Simulation summary

- amorphous HfO2 with 6.7 F per nm², surface Hf atom (bonded to 6 O, and to F of the adsorbate; 3.7 Å below the adsorbate-free surface's top heavy atom) beside intact adsorbed WF6, coverage 0.84 per nm²: r²SCAN ΔSCF on r²SCAN+rVV10 geometries (remark: its lab check passed, but had no case like this; one small patch, and a learned potential made the glass; the surface is metastable, as it has a lower form; a bond of the surface opens; less sure for a transition metal in a compound) core-level Hf 4f7/2 binding-energy shift (relative to the substrate's own line) 0.36 eV, initial-state part of the Hf 4f7/2 shift (relative to the substrate's own line) 0.30 eV, final-state (screening) part of the Hf 4f7/2 shift (relative to the substrate's own line) 0.06 eV